Q: What does r2SCAN meta-GGA give for Ga2O3 [C2/m] (β-gallia-type structure, axes b < c < a, β = 104°, in tension along [10-1], other stresses relaxed)?
A: The tensile modulus at low strain is 210 GPa.

Q: What does r2SCAN meta-GGA give for LiNbO3 [R3c] (LiNbO3-type structure, in tension along [0001], other stresses relaxed)?
A: The tensile modulus at low strain is 205 GPa.

Task: estimate the r2SCAN meta-GGA result for InP [F-43m] (in tension along [111], other stresses relaxed).
Answer: tensile modulus at low strain 112 GPa

Q: What does r2SCAN meta-GGA give for carbon (C) [No. 227] (in tension along [100], other stresses relaxed)?
A: The tensile modulus at low strain is 1093 GPa.

Q: What does r2SCAN meta-GGA give for tungsten (W) [No. 229] (in tension along [210], other stresses relaxed)?
A: The tensile modulus at low strain is 432 GPa.

Task: estimate the r2SCAN meta-GGA result for nickel monosilicide (NiSi) [No. 62] (MnP-type structure, axes b < a < c, in compression along [100], other stresses relaxed).
Answer: tensile modulus at low strain 183 GPa

Q: What does r2SCAN meta-GGA give for silicon carbide (SiC) [No. 186] (4H polytype, in compression along [10-10], other stresses relaxed)?
A: The tensile modulus at low strain is 503 GPa.